crystal  symmetry  theory  shear modulus (Hill average) [GPa]  Young's modulus (Hill average) [GPa]  largest spin moment on one atom [μB]
monoclinic CoFeLi2O4  C2/m, #12  PBEsol  67.04  171.7  3.629